monoclinic HfO2(001) (aminated, bridging NH2: 3.8 nm⁻², bridging OH: 3.8 nm⁻²), reaction Mo(CO)6 → Mo(CO)5* + CO, 10 Pa gas pressure, 1.06 nm² cell / transition-state theory on HSE06-D3(BJ)//r2SCAN+rVV10 (remark: r2SCAN+rVV10 missed its lab check on sticking probabilities; the slab has a lower form) / lg(r_net / s⁻¹) per site, competing pathways excluded, T = 150 °C -7.6 / lg(r_net / s⁻¹) per site, competing pathways excluded, T = 250 °C -6.2 / lg(r_net / s⁻¹) per site, competing pathways excluded, T = 350 °C -5.2 / lg(r_net / s⁻¹) per site, competing pathways excluded, T = 450 °C -4.4